DFT results

Within rev-vdW-DF2, the transition state for diffusion of B into the Mo/Si-terminated tetragonal MoSi2(110) surface (between the most stable absorbed states of B at depths ≤ 2.15 Å and 2.15–4.3 Å, at 1.9 atoms/nm²) (remark: the saddle leads to a state with a displaced host atom) is found to have a B height above the topmost atoms of the clean surface of -1.74 Å, a B–Si NN distance of 1.99 Å, a B–Mo NN distance of 2.22 Å and an AIM atomic charge q_B of -0.94 e.